Formula & Space group & Theory & Remark & Formation energy [eV per atom] & expt. \\
\hline
BaGa$_2$As$_2$ (barium gallium arsenide) & P2$_1$/c & GGA-PBEsol & - & -0.64 & - \\
Mn$_2$Ti$_4$O$_9$F$_2$ & C2/m & PBE+U & - & -3.18 & - \\
W2PtSi3 & Cm & TPSS & doubtful: it includes the strain energy of another functional's geometry & -0.17 & - \\
CoPtGeSi & Pmn2$_1$ & MACE-MPA-0 (machine-learned potential) & - & -0.47 & - \\
Li$_4$NBr & P-43m & GGA-PBEsol & - & -0.56 & - \\
TiPtNi2Si4 & Pm & GGA-PBEsol & - & -0.50 & - \\
AlIn$_5$N$_6$ (aluminum indium nitride) & P-6m2 & RPBE+D3 & doubtful: it includes the strain energy of another functional's geometry & 0.46 & - \\
CsBr (cesium bromide) & P6$_3$/mmc & r2SCAN+D3(BJ) & - & -2.10 & CsBr (Pm-3m): formation enthalpy -405.8 kJ/mol (298 K) \\
Ag-Cu-Sn compound AgCu$_2$Sn & Pm & TPSS & doubtful: it includes the strain energy of another functional's geometry & 0.02 & - \\
ordered Sc$_{0.25}$Al$_{0.25}$Ga$_{0.5}$N & Pm & PW91 & - & -0.99 & - \\
Ge3Si7 & R3m & GGA-PBEsol & - & 0.02 & - \\
CaZn2S2Te & Imm2 & MACE-MPA-0 (machine-learned potential) & - & -0.94 & - \\
Fe-Pt-Ni compound Fe$_3$PtNi$_8$ & Pmmm & GGA-PBE & doubtful: it includes the strain energy of another functional's geometry & -0.09 & - \\
mullite-type Bi$_2$Ga$_2$Al$_2$O$_9$ & - & MACE-MPA-0 (machine-learned potential) & - & -2.22 & - \\
NaMgCoF6 & C2 & PBE+U & - & -2.94 & - \\
CoNiSi$_2$ (cobalt nickel silicide) & P2$_1$ & r2SCAN meta-GGA & doubtful: it includes the strain energy of another functional's geometry & -0.46 & - \\
ordered W$_{0.5}$Mo$_{0.5}$N & P6$_3$/mmc & DFT-LDA & - & -0.92 & - \\
Ru-Co-Ni compound RuCoNi$_2$ & R3m & GGA-PBEsol & - & 0.22 & - \\
ordered Cd$_{0.5}$Hg$_{0.5}$S & R3m & r2SCAN meta-GGA & doubtful & -0.49 & - \\
Pb$_2$AsNbO$_6$ & Pmm2 & r2SCAN meta-GGA & - & -1.81 & - \\
Gd$_2$O$_3$ (gadolinium oxide) & Ia-3 & r2SCAN meta-GGA & doubtful: it includes the strain energy of another functional's geometry & -3.72 & formation enthalpy -1819.6 kJ/mol (298.15 K) \\
Ag$_2$NiGeTe$_4$ & I-42m & GGA-PBEsol & - & 0.14 & - \\
Ge$_2$Ga$_2$Se$_5$ & P-3m1 & DFT-LDA & - & -0.36 & - \\
CaCd2PSb & P3m1 & GGA-PBEsol & - & -0.48 & - \\
Hf3Nb3C4 & P3m1 & DFT-LDA & doubtful: it includes the strain energy of another functional's geometry & -0.58 & - \\
ordered Ga$_{0.8}$Al$_{0.2}$As & Cm & PET-OMat-S+D3(BJ) (machine-learned potential) & - & -0.31 & - \\
ScGaO3 & P63cm & SevenNet-l3i5 (machine-learned potential) & - & -2.70 & - \\
AlB$_5$N$_6$ & P3m1 & MACE-MPA-0 (machine-learned potential) & - & -1.03 & - \\
Pb$_4$C$_3$Ge & P3m1 & DFT-LDA & doubtful: it includes the strain energy of another functional's geometry & 1.32 & - \\
In$_7$GaGeSe$_7$ & P3m1 & r2SCAN meta-GGA & doubtful: it includes the strain energy of another functional's geometry & -0.50 & - \\
Hf2SnO6 & Immm & DFT-LDA & doubtful: it includes the strain energy of another functional's geometry & -3.20 & - \\
AuSiAs & F-43m & GGA-PBEsol & - & 0.20 & - \\